First-principles data

Calculations on OsCp2 adsorbed on α-cristobalite SiO2(101) with 4.9 single silanols per nm² (0.61 intact molecules per nm²) with HSE06-D3//r²SCAN+rVV10 (remark: the same calculation in r2SCAN+rVV10 missed its lab check) yield an adsorption energy, negative when adsorption is favourable of -0.92 eV.
Calculations on (3-aminopropyl)triethoxysilane adsorbed on Si(100)-(2×1), with one OH and one H on each dimer, and every OH on the same side of the row (0.42 intact molecules per nm²) with HSE06-D3//r²SCAN+rVV10 (remark: not checked against measurements) yield an adsorption energy, negative when adsorption is favourable of -1.41 eV.
With HSE06-D3//r²SCAN+rVV10, we obtain for HfCl₄ precursor or reactant on an unpassivated monoclinic ZrO₂(1̄11) surface (0.75 intact molecules per nm²) (remark: not checked against measurements; partly dissociated, with a bond stretched by over 18%) an adsorption energy, negative when adsorption is favourable of -3.71 eV.
Calculations on AlH2Cl adsorbed on Al/Ni-terminated NiAl(110) with rev-vdW-DF2 (remark: this method missed its lab check) yield a surface binding energy of the adsorbate, E_b (negative if bound) of -1.97 eV and a formation energy referenced to solid Al and gas-phase HCl and H₂ of -2.16 eV.
Calculations on SiH(NMe2)3 adsorbed on Ru(0001), with a quarter layer of O in hcp hollows (2×2) (0.99 intact molecules per nm²) with rev-vdW-DF2 (remark: not checked against measurements; at best metastable, as a reacted form is lower in r2SCAN+rVV10) yield an adsorption energy, negative when adsorption is favourable of -1.51 eV.
With CCSD(T)-corrected RPA+rSE//r²SCAN+rVV10, we obtain for H₂S/β-Si₃N₄(0001) with 6.0 Cl nm⁻² and 6.0 NH nm⁻² (0.67 intact molecules per nm²) (remark: not checked against measurements) an adsorption energy, negative when adsorption is favourable of -0.16 eV.
Calculations on ethyl mercaptan (C2H5SH) on a bare (110)-oriented InP substrate (0.68 intact molecules per nm²) with HSE06-D3//r²SCAN+rVV10 (remark: the same calculation in r2SCAN+rVV10 missed its lab check) yield an adsorption energy, negative when adsorption is favourable of -1.15 eV.
Calculations on Zr(NMe2)4 adsorbed on bare anatase TiO2(101) (0.52 intact molecules per nm²) with ωB97M-V//r²SCAN+rVV10 (remark: not checked against measurements; partly dissociated, with a bond stretched by over 18%) yield an adsorption energy, negative when adsorption is favourable of -3.95 eV.
Calculations on Mo(CO)₆ on 4H-SiC(0001) terminated by one OH group per surface Si atom (1.02 intact molecules per nm²) with r²SCAN+rVV10 (remark: not checked against measurements; an idealized termination) yield an adsorption energy, negative when adsorption is favourable of -0.42 eV.
Calculations on SiH3(NMe2) adsorbed on a free monolayer of h-BN (0.74 intact molecules per nm²) with ωB97M-V//r²SCAN+rVV10 (remark: not checked against measurements) yield an adsorption energy, negative when adsorption is favourable of -0.52 eV.
With vdW-DF2, we obtain for OH/Pt(111), clean surface (0.94 intact molecules per nm²) (remark: the same calculation in r2SCAN+rVV10 missed its lab check) an adsorption energy, negative when adsorption is favourable of -2.14 eV.
With RPBE-D3//r²SCAN+rVV10, we obtain for Cl₂ on defective single-layer MoS₂ (unsupported), with 1 in 16 S sites of the top S layer vacant (0.72 intact molecules per nm²) (remark: not checked against measurements; at best metastable, as a reacted form is lower in r2SCAN+rVV10) an adsorption energy, negative when adsorption is favourable of -0.23 eV.
Calculations on SiCl2 adsorbed on Si-terminated ZrSi2(021) (axes c < a < b) with r²SCAN+rVV10//rev-vdW-DF2 (remark: the same calculation in rev-vdW-DF2 missed its lab check) yield a surface binding energy of the adsorbate, E_b (negative if bound) of -2.73 eV and a reaction energy to form it from the gases HCl, SiH₄ and H₂ of -2.65 eV.
With r²SCAN+rVV10, we obtain for atomic H adsorbed on Ge(111), with one Cl on each top Ge atom (coverage 0.80 per nm²) (remark: not checked against measurements; distant slab atoms move, so it may depend on the cell's size; at best metastable, as a reacted form is lower in r2SCAN+rVV10) an adsorption energy, negative when adsorption is favourable of -0.60 eV and a binding energy relative to ½ H₂ (negative = more stable than ½ H₂) of 1.74 eV.
Calculations on HN(CH₃)₂(ads) on Mo(110) with RPBE//rev-vdW-DF2 (remark: the same calculation in rev-vdW-DF2 missed its lab check) yield a surface binding energy of the adsorbate, E_b (negative if bound) of -0.48 eV and a reaction energy to form it from the gases CH₄, NH₃ and H₂ of 1.71 eV.
Calculations on NMe3 adsorbed on amorphous Si2N2O with 1.7 NH2, 3.4 OH and 3.4 NH per nm² (coverage 0.85 per nm², intact) with r²SCAN+rVV10 (remark: not checked against measurements; one small patch, and a learned potential made the glass; the surface is metastable, as it has a lower form) yield an adsorption energy, negative when adsorption is favourable of -0.63 eV.
Calculations on ZnEt2 adsorbed on amorphous Al2O3 with 7.2 F per nm² (0.45 intact molecules per nm²) with rev-vdW-DF2//r²SCAN+rVV10 (remark: not checked against measurements; one small patch, and a learned potential made the glass; the surface is metastable, as it has a lower form; at best metastable, as a reacted form is lower in r2SCAN+rVV10; a bond of the surface opens) yield an adsorption energy, negative when adsorption is favourable of -0.83 eV.
Calculations on BH₂F(ads) on W(110) with r²SCAN+rVV10//rev-vdW-DF2 (remark: the same calculation in rev-vdW-DF2 missed its lab check) yield a surface binding energy of the adsorbate, E_b (negative if bound) of -2.53 eV and a reaction energy to form it from the gases BH₃, HF and H₂ of -3.96 eV.
Calculations on AlMe3 adsorbed on fluorinated hexagonal La2O3(0001), with 15.0 F per nm² (coverage 0.83 per nm², intact) with RPBE-D3//r²SCAN+rVV10 (remark: not checked against measurements; one of several forms of this termination; counts from the monomer, though the vapour can be largely dimers; the surface is metastable, as it has a lower form) yield an adsorption energy, negative when adsorption is favourable of -0.99 eV.
Calculations on Rh(C₂H₄)₂(acac)/Rh(211) (acac: acetylacetonate) with optB88-vdW//rev-vdW-DF2 (remark: the same calculation in rev-vdW-DF2 missed its lab check) yield a surface binding energy of the adsorbate, E_b (negative if bound) of -2.76 eV and a formation energy (reference phases: Rh(s), CH₄(g), H₂O(g), H₂(g)) of 7.07 eV.
Calculations on ZrCl4 adsorbed on hydroxylated monoclinic HfO2(-111), with 2.3 terminal OH and 2.3 bridging OH per nm² (coverage 0.76 per nm², intact) with rev-vdW-DF2//r²SCAN+rVV10 (remark: not checked against measurements; at best metastable, as a reacted form is lower in r2SCAN+rVV10; a bond of the surface opens) yield an adsorption energy, negative when adsorption is favourable of -2.49 eV.
Calculations on Ta(NtBu)(NEt2)3 adsorbed on TiN(111), with a full layer of NH in the places of the next N (0.68 intact molecules per nm²) with rev-vdW-DF2 (remark: not checked against measurements; an idealized termination) yield an adsorption energy, negative when adsorption is favourable of -0.97 eV.
With optB88-vdW//rev-vdW-DF2, we obtain for Al(acac)Cl₂ on the Al/Rh-terminated RhAl(110) surface (acac: acetylacetonate) (remark: the same calculation in rev-vdW-DF2 missed its lab check) a surface binding energy of the adsorbate, E_b (negative if bound) of -1.65 eV and a formation energy referenced to solid Al and gas-phase CH₄, H₂O, HCl and H₂ of -0.98 eV.
Calculations on AsH₃ adsorbed on bare rutile-phase SnO₂(110) (0.78 intact molecules per nm²) with ωB97M-V//r²SCAN+rVV10 (remark: not checked against measurements; depends on the slab's thickness; at best metastable, as a reacted form is lower in r2SCAN+rVV10) yield an adsorption energy, negative when adsorption is favourable of -1.17 eV.